Q: What does r2SCAN+rVV10 give for GaSnSe3 in Cmc2_1?
A: The unscreened Drude plasma frequency ħω_p is 1.99 eV, the minimum Drude plasma frequency over polarization directions is 0.90 eV, the energy of the lowest-lying plasmon is 0.73 eV, the onset of interband transitions is 1.68 eV, the spectral width of the transmission window above the plasmon is 0.95 eV and the fraction of incident sunlight absorbed by an opaque specimen is 70 %.

Task: estimate the r2SCAN result for Y2AlSnC in P4/mmm.
Answer: unscreened Drude plasma frequency ħω_p 4.18 eV, minimum Drude plasma frequency over polarization directions 3.81 eV, energy of the lowest-lying plasmon 14.30 eV, fraction of incident sunlight absorbed by an opaque specimen 47 %, luminous transmittance of a 10 nm thick film 27 % and bandwidth of hyperbolic dispersion 0.00 eV

Q: What does r2SCAN give for Ti2PtAgAl2 in P-6m2?
A: The unscreened Drude plasma frequency ħω_p is 3.68 eV, the minimum Drude plasma frequency over polarization directions is 3.07 eV, the energy of the lowest-lying plasmon is 15.84 eV, the quasi-static Q_LSPR (−ε1/ε2) at 633 nm is 0.03, the fraction of incident sunlight absorbed by an opaque specimen is 46 % and the luminous transmittance of a 10 nm thick film is 28 %.

Task: estimate the r2SCAN result for Pr2MgNi2 in P4/mbm.
Answer: unscreened Drude plasma frequency ħω_p 3.26 eV, minimum Drude plasma frequency over polarization directions 3.07 eV, energy of the lowest-lying plasmon 12.60 eV, quasi-static Q_LSPR (−ε1/ε2) at 633 nm 0.23, fraction of incident sunlight absorbed by an opaque specimen 36 % and luminous transmittance of a 10 nm thick film 21 %